Computed values

compound & symmetry & case & functional & calculated energy gap [eV] & measured \\
\hline
YScO3 & No. 11 & - & GGA-PBEsol & 4.20 & YScO3 (phase not stated): band gap 5.8 eV (film, co-sputtered on Ge) \\
HfZr2SSe5 & No. 8 & - & HSE06+D3 & 1.16 & - \\
HfScZn2 & No. 225 & - & WC & 0.00 & - \\
BaScSiF & No. 129 & - & r²SCAN & 0.89 & - \\
SrCaNBr & P-3m1 & on the lattice of SrCaNI & r²SCAN & 2.21 & - \\
2H-BaNiO3 & - & - & PBEsol+DMFT & 1.59 & - \\
Re2FeSn3 & No. 65 & lattice fixed to that of Mn2FeSn3 & HSE12s & 0.00 & - \\
VPt & Pm-3m & on the lattice of VRu & LDA+SOC & 0.00 & - \\